Simulation summary

crystal  space group  theory  result
Sc4Ni2Cu  R-3m  r²SCAN  Cu NQCC (absolute value) 1.04 MHz; highest-frequency Cu NQR line 0.522 MHz
orthorhombic Y2NiRuGa4  Amm2  r²SCAN  Ru NQCC (absolute value) 30.7 MHz; highest-frequency Ru NQR line 8.52 MHz
AlCrAsO6  P-31c  r2SCAN+U  Cr NQCC (absolute value) 9.83 MHz; highest-frequency Cr NQR line 4.91 MHz; V_zz at the As nucleus 1.04 ×10²¹ V/m²; EFG asymmetry parameter η at the As site 0.00; As NQCC (absolute value) 7.83 MHz; highest-frequency As NQR line 3.92 MHz
trigonal CdAlIO6  P-31c  r²SCAN  O NQCC (absolute value) 8.53 MHz; highest-frequency O NQR line 2.46 MHz
rhombohedral Ba2Pt6CuSi  R-3m  r²SCAN  Cu NQCC (absolute value) 38.5 MHz; highest-frequency Cu NQR line 19.2 MHz; V_zz at the Si nucleus -4.73 ×10²¹ V/m²; EFG asymmetry parameter η at the Si site 0.00
monoclinic CsZnInI4  P2_1/m  r2SCAN+rVV10  Zn NQCC (absolute value) 1.76 MHz; highest-frequency Zn NQR line 0.516 MHz; V_zz at the In nucleus 3.45 ×10²¹ V/m²; EFG asymmetry parameter η at the In site 0.60; In NQCC (absolute value) 64.3 MHz; highest-frequency In NQR line 10.4 MHz
PdPt7Bi2As2  I4/mmm  r²SCAN  As NQCC (absolute value) 68.5 MHz; highest-frequency As NQR line 34.2 MHz
monoclinic Li3Ca2TaSe6  C2/m  r²SCAN  Ta NQCC (absolute value) 265 MHz; highest-frequency Ta NQR line 55.5 MHz
tetragonal Hf2ZrIn  I4/mmm  r²SCAN  Zr NQCC (absolute value) 46.1 MHz; highest-frequency Zr NQR line 13.8 MHz; V_zz at the In nucleus 3.70 ×10²¹ V/m²; EFG asymmetry parameter η at the In site 0.00; In NQCC (absolute value) 69.1 MHz; highest-frequency In NQR line 11.5 MHz
tetragonal LaPd3B  P4mm  r²SCAN  B NQCC (absolute value) 0.599 MHz; highest-frequency B NQR line 0.300 MHz
hexagonal Sc3Pd2In3  P-62m  r²SCAN  Pd NQCC (absolute value) 145 MHz; highest-frequency Pd NQR line 43.4 MHz; V_zz at the In nucleus -10.1 ×10²¹ V/m²; EFG asymmetry parameter η at the In site 0.49; In NQCC (absolute value) 188 MHz; highest-frequency In NQR line 30.7 MHz
Y5As4S  I4/m  r²SCAN  S NQCC (absolute value) 0.182 MHz; highest-frequency S NQR line 0.091 MHz
monoclinic Ba2SrZn2P4  C2/m  r2SCAN+rVV10  Sr NQCC (absolute value) 32.4 MHz; highest-frequency Sr NQR line 5.09 MHz; V_zz at the Zn nucleus -2.53 ×10²¹ V/m²; EFG asymmetry parameter η at the Zn site 0.35; Zn NQCC (absolute value) 7.46 MHz; highest-frequency Zn NQR line 2.19 MHz
monoclinic Li2CrVO4  P2/m  r2SCAN+U  V NQCC (absolute value) 8.51 MHz; highest-frequency V NQR line 1.65 MHz
tetragonal BaCu2Ga2  I4/mmm  r²SCAN  Cu NQCC (absolute value) 11.1 MHz; highest-frequency Cu NQR line 5.53 MHz; V_zz at the Ga nucleus 6.02 ×10²¹ V/m²; EFG asymmetry parameter η at the Ga site 0.00; Ga NQCC (absolute value) 24.9 MHz; highest-frequency Ga NQR line 12.4 MHz
triclinic C28H28CoN2O6  P-1  r2SCAN+rVV10  Co NQCC (absolute value) 118 MHz; highest-frequency Co NQR line 23.7 MHz
orthorhombic Cs2CuVSe4  Fddd  r2SCAN+rVV10  Cu NQCC (absolute value) 5.83 MHz; highest-frequency Cu NQR line 3.04 MHz; V_zz at the V nucleus 0.62 ×10²¹ V/m²; EFG asymmetry parameter η at the V site 0.70; V NQCC (absolute value) 0.777 MHz; highest-frequency V NQR line 0.158 MHz
Ba2CuMoO6  I4/mmm  r2SCAN+U  Cu NQCC (absolute value) 101 MHz; highest-frequency Cu NQR line 50.3 MHz; V_zz at the Mo nucleus -7.53 ×10²¹ V/m²; EFG asymmetry parameter η at the Mo site 0.03; Mo NQCC (absolute value) 4.00 MHz; highest-frequency Mo NQR line 1.20 MHz
trigonal Rb3BaNi2F9  P-3m1  r2SCAN+U  Ni NQCC (absolute value) 0.520 MHz; highest-frequency Ni NQR line 0.260 MHz
tetragonal CuZn2MnS4  I-42m  r²SCAN  Zn NQCC (absolute value) 1.35 MHz; highest-frequency Zn NQR line 0.406 MHz; V_zz at the Mn nucleus -0.40 ×10²¹ V/m²; EFG asymmetry parameter η at the Mn site 0.00; Mn NQCC (absolute value) 3.18 MHz; highest-frequency Mn NQR line 0.953 MHz
tetragonal MnNiPd2  P4/mmm  r²SCAN  Ni NQCC (absolute value) 8.38 MHz; highest-frequency Ni NQR line 4.19 MHz; V_zz at the Pd nucleus 2.28 ×10²¹ V/m²; EFG asymmetry parameter η at the Pd site 0.56; Pd NQCC (absolute value) 36.5 MHz; highest-frequency Pd NQR line 10.4 MHz
orthorhombic HoNiGe  Pnma  r²SCAN  Ge NQCC (absolute value) 31.2 MHz; highest-frequency Ge NQR line 5.17 MHz
BaMgAgSb2  I-4m2  r2SCAN+rVV10  Sb NQCC (absolute value) 283 MHz; highest-frequency Sb NQR line 80.9 MHz
tetragonal CaMnFeGe2  I-4m2  r²SCAN  Ge NQCC (absolute value) 38.1 MHz; highest-frequency Ge NQR line 6.33 MHz